Simulation summary

TS1 structure for attack of H3PO4 on Ga(OH)2(H2O)-PH2 (a molecular model of GaP) leading to Ga–P cleavage in water, 1 further explicit water, etchant at 1 mol/L, a path on which the metal first binds the new group; at this point: Ga-O forms
functional: B3LYP-D4/C-PCM
Ga-P distance (bond to the leaving group): 2.315 Å
magnitude of the imaginary frequency: 97 cm-1
Ga-O distance (forming bond): 2.579 Å
angle between the forming bond and the bond to the leaving group: 86 degrees